Q: What does RPBE//r2SCAN+rVV10 give for the etch step (*O)(*Si)(*SiF)SiF + HF(g) → (*Si)(*SiF)SiF2···*OH (HF adding across the Si-O back bond; O inserted in one of its back bonds) on F-terminated Si(100)-(2×1) (one F per dimer atom) (1.18 nm² cell) (remark: r2SCAN+rVV10 missed its lab check on barriers)?
A: The activation barrier (from the adsorbed state) is 1.13 eV, the transition-state energy (relative to the separated reactants) is 1.12 eV and the reverse barrier is 0.45 eV.

Task: estimate the rev-vdW-DF2//r2SCAN+rVV10 result for the etch step *SnF + HCl(g) → *SnF-Cl + H (on 1 F) (HCl splitting its H-Cl bond) on fluorinated rutile SnO2(110) (4.7 terminal F/nm², 4.7 bridging F/nm²) (1.29 nm² cell) (remark: not checked against measurements; sensitive to the slab's thickness).
Answer: activation barrier (from the adsorbed state) 1.03 eV and transition-state energy (relative to the separated reactants) 0.74 eV

Q: What does optB88-vdW//r2SCAN+rVV10 give for the reaction O-H* + MoCl5 → O-MoCl4* + HCl on amorphous WO3 with 4.1 OH per nm² (a model of tungsten's native oxide) (1.46 nm² cell) (remark: r2SCAN+rVV10 missed its lab check on barriers; a lower path may exist; one patch of a glass that a learned potential made)?
A: The activation barrier (from the adsorbed state) is 1.07 eV and the transition-state energy (relative to the separated reactants) is -0.38 eV.

Task: estimate the ωB97M-V//r2SCAN+rVV10 result for the reaction O-AlEt2* + H2O → O-AlEt(OH)* + C2H6 (co-reactant's ligand exchange; following O-H* + AlEt3 → O-AlEt2* + C2H6; the grafted Al is bonded to one O and one OH of the surface) on hydroxylated α-Al2O3(0001) surface (15.3 bridging OH nm⁻²) (1.37 nm² cell) (remark: r2SCAN+rVV10 missed its lab check on barriers).
Answer: activation barrier (from the adsorbed state) 0.77 eV, transition-state energy (relative to the separated reactants) 0.13 eV and reverse barrier (from the adsorbed products) 2.17 eV

Q: What does r2SCAN+rVV10 give for the etch step *HfCl3 + *O + HF(g) + H2O(g) → *HfCl3-F + *O-H + H2O(g) (HF splitting its H-F bond over HfCl3 and O, with H2O as the proton's relay) on chlorinated monoclinic HfO2(-111), with 2.3 terminal Cl and 6.9 bridging Cl per nm² (1.31 nm² cell) (remark: not checked against measurements; a barrierless path may exist; a higher saddle may lie on the way; a lower path may exist; includes the strain of a crowded layer; the products lie above the transition state; the saddle covers only a later part of the step)?
A: The activation barrier (from the start of the path) is 1.08 eV and the transition-state energy (relative to the separated reactants) is 0.01 eV.

Task: estimate the HSE06-D3(BJ)//r2SCAN+rVV10 with a CCSD(T) cluster correction result for the etch step (*N)2(*NH)SiBr + HF(g) → (*N)2(*NH)SiF + HBr(g) (HF replacing Br) on β-Si3N4(0001) with 6.0 NH2 and 6.0 NH per nm² (1.50 nm² cell) (remark: r2SCAN+rVV10 missed its lab check on barriers).
Answer: activation barrier (from the adsorbed state) 1.82 eV, transition-state energy (relative to the separated reactants) 1.14 eV and reverse barrier (from the adsorbed products) 2.02 eV

Task: estimate the RPBE//r2SCAN+rVV10 result for the etch step HF(g) → F (on 1 Ti) + H (on 1 C) (HF breaking its H-F bond) on pristine TiC(100) surface (1.21 nm² cell) (remark: not checked against measurements).
Answer: activation barrier (from the adsorbed state) 0.07 eV, transition-state energy (relative to the separated reactants) -0.08 eV and reverse barrier 0.66 eV

Q: What does RPBE//r2SCAN+rVV10 give for the etch step CF4(g) → CF3 (on 1 Ir and 1 O) + F (on 1 Ir) (CF4 breaking its C-F bond) on bare IrO2(110) (1.20 nm² cell) (remark: not checked against measurements; a structure isn't fully relaxed)?
A: The activation barrier (from the adsorbed state) is 1.37 eV, the transition-state energy (relative to the separated reactants) is 1.71 eV and the overall barrier (largest rise from any state to a later one) is 1.71 eV.

Q: What does RPBE//r2SCAN+rVV10 give for the reaction H2 → H* + H* on bare copper(111) (0.88 nm² cell) (remark: r2SCAN+rVV10 missed its lab check on barriers)?
A: The activation barrier (from the adsorbed state) is 0.77 eV and the transition-state energy (relative to the separated reactants) is 0.79 eV.

Q: What does HSE06-D3(BJ)//r2SCAN+rVV10 give for the reaction Si2H6(g) → Si2H5* + H* (dissociative adsorption; Si2H5 goes to the Ge rest atom and H to the Ge adatom) at an adatom and the nearest rest atom (bare Ge and bare Ge) on clean Ge(111)-2×2 with adatoms (1.66 nm² cell) (remark: r2SCAN+rVV10 missed its lab check on barriers; a lower path may exist)?
A: The activation barrier (from the adsorbed state) is 0.79 eV, the transition-state energy (relative to the separated reactants) is 0.24 eV, the reverse barrier is 1.58 eV and the overall barrier (largest rise from any state to a later one) is 0.79 eV.

Q: What does HSE06-D3(BJ)//r2SCAN+rVV10 give for the etch step (*O)Si(OH)3 + H2O(g) → *OH + Si(OH)4(g) (H2O breaking the last Si-O back bond, with a neighbouring group of the surface as the proton's relay; once the site has reacted with 1 H2O) on amorphous SiO2 with 4.1 OH per nm² (at a site where one Si atom starts bonded to O at 1.61, O at 1.62, O at 1.63, O at 1.64 Å, 1.45 nm² cell) (remark: r2SCAN+rVV10 missed its lab check on barriers; one patch of a glass that a learned potential made; one site of one small amorphous model; the surface is metastable, as it has a lower form)?
A: The activation barrier (from the adsorbed state) is 1.30 eV, the transition-state energy (relative to the separated reactants) is 0.71 eV, the reverse barrier (from the adsorbed products) is 1.18 eV and the overall barrier (largest rise from any state to a later one, desorption included) is 1.44 eV.

Q: What does optB88-vdW//r2SCAN+rVV10 give for the reaction HfCp(NMe2)3 → Hf(C5H5)(NMe2)2* + NMe2* (HfCp(NMe2)3 = (cyclopentadienyl)tris(dimethylamido)hafnium) on bare ruthenium(0001) (1.01 nm² cell) (remark: r2SCAN+rVV10 missed its lab check on barriers; crowded by its periodic images)?
A: The activation barrier (from the adsorbed state) is 0.94 eV and the transition-state energy (relative to the separated reactants) is -1.71 eV.

Q: What does HSE06-D3(BJ)//r2SCAN+rVV10 give for the reaction O-H* + Mo(NtBu)2(NMe2)2 → O-Mo(NtBu)2(NMe2)* + HNMe2 (Mo(NtBu)2(NMe2)2 = bis(tert-butylimido)bis(dimethylamido)molybdenum) on hydroxylated m-ZrO2(-111) surface (4.5 bridging OH/nm²) (1.33 nm² cell) (remark: r2SCAN+rVV10 missed its lab check on barriers; a lower path may exist; includes a rearrangement of the surface)?
A: The activation barrier (from the adsorbed state) is 0.82 eV.

Q: What does optB88-vdW//r2SCAN+rVV10 give for the reaction AsH3 → AsH2* + H* on chlorine-passivated Si0.5Ge0.5(100)-(2×1) surface with a single Cl on every dimer atom (1.22 nm² cell) (remark: r2SCAN+rVV10 missed its lab check on barriers; one random arrangement of the alloy)?
A: The activation barrier (from the adsorbed state) is 1.58 eV and the transition-state energy (relative to the separated reactants) is 1.38 eV.

Task: estimate the HSE06-D3(BJ)//r2SCAN+rVV10 result for the reaction SiH2Cl* → SiH2* + Cl* (decomposition of an adsorbed fragment; the group's Cl moves to a surface Si atom that is three or more bonds from its site, and its Si atom bonds to a surface Si atom that is two bonds from its site) at the two atoms of one dimer (Si-SiH2Cl and Si-Cl) on otherwise clean Si(001)-2×1 with one C atom occupying the closest equivalent top site that is not bonded to the site (2.36 nm² cell) (remark: r2SCAN+rVV10 missed its lab check on barriers; a state with two lone dangling bonds may have a lower, spin-polarized form).
Answer: activation barrier 0.60 eV and reverse barrier 1.13 eV

Task: estimate the rev-vdW-DF2//r2SCAN+rVV10 result for the reaction In (adatom) + Ga (top layer) → In (top layer) + Ga (adatom) (an adatom's exchange into the top layer) on clean (10-10)-oriented GaN surface (1.32 nm² cell) (remark: not checked against measurements).
Answer: activation barrier 1.91 eV and reverse barrier 1.08 eV

Task: estimate the rev-vdW-DF2//r2SCAN+rVV10 result for the etch step *NbF2 + *F → NbF3(g) (the Nb is an adatom, and takes F from the terrace) on Nb(110) with a terrace F coverage of 7.3 nm⁻² (1.23 nm² cell) (remark: not checked against measurements).
Answer: activation barrier 0.66 eV and reverse barrier (from the adsorbed products) 0.04 eV

Task: estimate the HSE06-D3(BJ)//r2SCAN+rVV10 result for the reaction H2S(g) → SH* + H* (dissociative adsorption) at the two atoms of one dimer (bare As and bare As) on clean (001) surface of GaAs in the c(4×4)β structure (the dimer is the middle one of its block, 1.28 nm² cell) (remark: r2SCAN+rVV10 missed its lab check on barriers).
Answer: activation barrier (from the adsorbed state) 1.43 eV, transition-state energy (relative to the separated reactants) 1.16 eV, reverse barrier 0.34 eV and overall barrier (largest rise from any state to a later one) 1.43 eV

Q: What does optB88-vdW//r2SCAN+rVV10 give for the reaction [C4H7O]* + Mo(NtBu)2(NMe2)2 → NMe2* + [C4H7O]Mo(NtBu)2(NMe2)* (Mo(NtBu)2(NMe2)2 = bis(tert-butylimido)bis(dimethylamido)molybdenum) at a full inhibitor layer of butanal (bound by butanal → C4H7O* + ½ H2; 5.6 per nm²) on pristine TiN(100) (1.78 nm² cell) (remark: not checked against measurements; from a constrained structure, not a true saddle; its electronic state is in doubt)?
A: The activation barrier (from the adsorbed state) is 6.13 eV.

Task: estimate the rev-vdW-DF2//r2SCAN+rVV10 result for the reaction WCl5 → WCl5* (between the inhibitors) at a full inhibitor layer of bis(dimethylamino)dimethylsilane (bound by SiMe2(NMe2)2 → SiC4H12N* + C2H6N*; 1.3 per nm²) on bare W(110) (1.48 nm² cell) (remark: not checked against measurements; the adsorbed precursor is ionized, so this holds only at about one per cell; the top may be a constrained point on the way into the layer).
Answer: activation barrier (from the adsorbed state) 0.34 eV

Q: What does rev-vdW-DF2//r2SCAN+rVV10 give for the etch step *ReO3 + *F → ReO3F(g) (the Re is an adatom, and takes F from the terrace) on Re(0001) with a terrace F coverage of 1.0 nm⁻² (1.05 nm² cell) (remark: not checked against measurements)?
A: The activation barrier is 0.82 eV and the overall barrier (largest rise from any state to a later one, desorption included) is 2.60 eV.